DFT results

Within optB86b-vdW, Re2MoS5Te (Cm) (remark: doubtful: it includes the strain energy of another functional's geometry) is found to have a formation energy referenced to the Cm phases of Mo3S5Te and Re3S5Te of 6.947 meV per atom.

Within revTPSS, ReMo2S5Te (Cm) (remark: doubtful: it includes the strain energy of another functional's geometry) is found to have a formation energy referenced to the Cm phases of Mo3S5Te and Re3S5Te of 9.673 meV per atom.